Calculated properties

DFT-r2SCAN run on CoBi2GeO6 [R3] finished: magnetic moment = 0.30 μ_B/atom
PBE+U run on MgFe3Si2O8 [C2/m, no. 12] finished: magnetic moment = 0.00 μ_B/atom